Simulation summary

1. monoclinic potassium lead neptunium bromide (KPb2NpBr8) (P2/m, monoclinic): r2SCAN+rVV10 m*_DOS (electrons) 8.0 mₑ, electron effective density of states (Nc) at room temperature 5.7e+20 per cm³, gap to the next-higher conduction band in the same spin channel 0.07 eV, energy offset to the CBM of the other spin channel 0.21 eV, hole effective mass 12 mₑ, hole density-of-states effective mass 8.9 mₑ
2. cubic lanthanum copper oxide (LaCu3O4) (Pm-3n, cubic): r2SCAN+U CIE L* 47, CIE 1976 a* coordinate -5, CIELAB b* -7, chroma (C*_ab) 9
3. Li6Zr2O7 (C2/c): DFT-r2SCAN second-order elastic constant C11 227 GPa, second-order elastic constant C12 71.2 GPa, second-order elastic constant C13 60.8 GPa, second-order elastic constant C22 224 GPa, second-order elastic constant C23 61.1 GPa, second-order elastic constant C33 220 GPa
4. La3MnN5 (I4/mcm): DFT-r2SCAN net magnetization 0.11 μB/atom
5. r-BN: r2SCAN+rVV10 hole eff. mass (ab plane) 0.68 mₑ, hole effective mass along the c axis 4.0 mₑ
6. Rb2KCuO2 (Pnnm): DFT-r2SCAN m*_DOS (electrons) 0.76 mₑ, electron effective density of states (Nc) at room temperature 1.6e+19 per cm³, gap to the next-higher conduction band 0.56 eV, hole effective mass 16 mₑ, hole density-of-states effective mass 21 mₑ, effective valence band density of states (300 K) 2.3e+21 per cm³
7. trigonal indium plutonium vanadium chloride (InPuVCl6) (P-31c, trigonal): r2SCAN+U EFG V_zz (In) -1.47 ×10²¹ V/m², electric field gradient asymmetry η at the indium nucleus 0.25, magnitude of the In quadrupole coupling constant 27.5 MHz, highest In NQR frequency 4.56 MHz, EFG V_zz (V) -0.172 ×10²¹ V/m², electric field gradient asymmetry η at the vanadium nucleus 0.70
8. triclinic lanthanum magnesium titanium oxide (La3MgTi4O12) (P1, triclinic): r2SCAN+U shifted to the HSE06 gap computed energy difference ΔE (absorption onset minus band gap) 0.26 eV, threshold energy for direct absorption of 10 per micrometer 1.86 eV, α_direct at λ = 589 nm 17 per μm, ideal solar cell efficiency for a 0.5 μm thick absorber with direct absorption only 23.1 %